{"compound": "GaAl6BP8", "space_group": "P-42m", "method": "PET-OMAD-S (machine-learned potential)", "modulus of rigidity (Hill average) [GPa]": 49.44, "isotropic Young's modulus in the Voigt–Reuss–Hill (VRH) scheme [GPa]": 125.0, "C11 [GPa]": 135.4, "C12 [GPa]": 67.19, "C13 [GPa]": 64.52, "C33 [GPa]": 134.2}
{"compound": "HfZrTi2O8", "space_group": "Pmm2", "system": "+3.6% uniaxial strain along [001], other dimensions held", "method": "DFT-PBEsol", "mean nearest-neighbor separation [Å]": 2.000, "shortest O nearest-neighbour distance [Å]": 1.959, "d_max from O to its first coordination shell [Å]": 2.224}
{"compound": "Ga2AlAs3", "space_group": "Imm2", "system": "+1% biaxial strain in the (001) plane", "method": "GLLB-SC", "calculated direct gap Eg,dir [eV]": 1.538}
{"compound": "BaSrTi2O6 (BST50)", "space_group": "I4mm", "system": "+1.5% shear strain between [001] and [100]", "method": "mBJ", "remark": "doubtful", "directionally averaged hole effective mass (harmonic mean) [m_e]": 1.478}